Simulation summary

At the Boltzmann equation in r2SCAN level, BaSr<sub>3</sub>Cu<sub>2</sub>O<sub>6</sub> (Pmm2) (temperature: 300) shows an average frequency-normalised phonon broadening at 300 K at the r2SCAN level of 2.8 % and a wave-like tunneling fraction of the lattice thermal conductivity at 300 K from the Boltzmann transport equation with r2SCAN of 6.34 %.

According to Boltzmann equation in r2SCAN, Mg<sub>5</sub>SnO<sub>4</sub>(BO<sub>3</sub>)<sub>2</sub> (P2/m) (temperature: 300) has an average frequency-normalised phonon broadening at 300 K at the r2SCAN level of 1.3 % and a wave-like tunneling fraction of the lattice thermal conductivity at 300 K from the Boltzmann transport equation with r2SCAN of 4.00 %.

At the Boltzmann equation in r2SCAN level, ZrCuSiAs-type LaMnAsO (temperature: 300) shows an average frequency-normalised phonon broadening at 300 K at the r2SCAN level of 1.1 % and a wave-like tunneling fraction of the lattice thermal conductivity at 300 K from the Boltzmann transport equation with r2SCAN of 0.83 %.

According to Boltzmann equation in r2SCAN, BaCoN (Pnma) (temperature: 300) has an average frequency-normalised phonon broadening at 300 K at the r2SCAN level of 1.8 %.

At the Boltzmann equation in r2SCAN+rVV10 level, PbZnO2 (Pnma) shows an average frequency-normalised phonon broadening at 300 K at the r2SCAN level of 3.5 %.

At the Boltzmann equation in r2SCAN level, Li<sub>2</sub>Zn<sub>3</sub>Ge<sub>3</sub>O<sub>4</sub>N<sub>4</sub> (P222<sub>1</sub>) (temperature: 300) shows an average frequency-normalised phonon broadening at 300 K at the r2SCAN level of 0.7 % and a wave-like tunneling fraction of the lattice thermal conductivity at 300 K from the Boltzmann transport equation with r2SCAN of 1.62 %.

At the Boltzmann equation in r2SCAN level, vaterite-type LuBO<sub>3</sub> (C2/c) (temperature: 300) shows an average frequency-normalised phonon broadening at 300 K at the r2SCAN level of 2.6 %.

At the Boltzmann equation in r2SCAN level, ZnWN<sub>2</sub> (R3m) (temperature: 300) shows an average frequency-normalised phonon broadening at 300 K at the r2SCAN level of 1.4 % and a wave-like tunneling fraction of the lattice thermal conductivity at 300 K from the Boltzmann transport equation with r2SCAN of 1.07 %.